DFT results

Zr3O2, (10-11) film, about 12 Å thick, with Ti for the outermost Zr
functional: HSE06
magnetic moment per atom: 0.1 μ_B/atom

RhMnNi2Se8 [C2/m]
functional: rVV10
remark: not the ground state
magnetic moment per atom: 0.2 μ_B/atom

RbUAuTe3 [Cmcm], (110) slab, 12.5 Å thin film
functional: PBEsol
magnetic moment per atom: 0.3 μ_B/atom

NbCr2Se6 [C2/m], ultrathin sheet, thickness 1 layer
functional: r2SCAN
magnetic moment per atom: 0.6 μ_B/atom

BaSr2RhO5 [Immm], (010) slab, 8.9 Å thin film
functional: r2SCAN
magnetic moment per atom: 0.1 μ_B/atom

MnFe4 [Fmmm]
functional: PBEsol
magnetic moment per atom: 1.8 μ_B/atom

Fe2PdNi [I4/mmm], (100) slab, 3.6 Å thin film
functional: HSE06
magnetic moment per atom: 1.9 μ_B/atom

NiNbO4 [C2/m], (100) slab, 11.4 Å thin film
functional: HSE03
magnetic moment per atom: 0.2 μ_B/atom

Mn2FeGa [F-43m], (110) slab, 8.0 Å thin film
functional: BEEF-vdW
remark: doubtful
magnetic moment per atom: 1.0 μ_B/atom

TaCo4Al3 [I4/mmm]
functional: BLYP
magnetic moment per atom: 0.2 μ_B/atom

MnNi3 [I4/mmm], (100) slab, 8.8 Å thin film
functional: HSE06
magnetic moment per atom: 1.6 μ_B/atom

LaCo4Si [Cmmm]
functional: LDA
magnetic moment per atom: 0.5 μ_B/atom

MnCuSn2S6 [Pm]
functional: r²SCAN+rVV10
magnetic moment per atom: 0.4 μ_B/atom

EuHBr [P4/nmm], (100) surface, 6.1 Å film
functional: HSE06
magnetic moment per atom: 2.3 μ_B/atom

BiMnO3 [Pnma], (001) surface, 5.4 Å film
functional: HSE06
magnetic moment per atom: 0.8 μ_B/atom

TaVRuAl [F-43m], (110) slab, 4.4 Å thin film
functional: PBEsol
magnetic moment per atom: 0.5 μ_B/atom

manganese aluminum (MnAl), (100) slab, thickness: approx. 8 Å, indexing: ordered cell, substitution: In for outermost Al
functional: PBEsol
magnetic moment per atom: 1.1 μ_B/atom

Fe2Rh6B [Fm-3m], (111) slab, 8.9 Å thin film
functional: r2SCAN
magnetic moment per atom: 0.9 μ_B/atom

CrAl3 [P63/mmc], (0001) slab, 6.8 Å thin film
functional: PBEsol
magnetic moment per atom: 0.4 μ_B/atom

NpFe2Si2 [I4/mmm]
functional: LDA
magnetic moment per atom: 0.5 μ_B/atom

Mn2Ga5 [P4/mbm], (100) slab, 4.3 Å thin film
functional: r2SCAN
magnetic moment per atom: 0.8 μ_B/atom

Mn3Sb, (111) slab, thickness of about 9 Å, with substitution of the outermost Mn by Ni
functional: PBEsol+SOC
magnetic moment per atom: 1.0 μ_B/atom

Rh2Ni3, (0001) slab, film thickness ~10 Å, {111}-oriented with respect to the parent cubic axes
functional: PBEsol
magnetic moment per atom: 0.7 μ_B/atom

IrNi6Ag [Fmmm]
functional: PBEsol
magnetic moment per atom: 0.5 μ_B/atom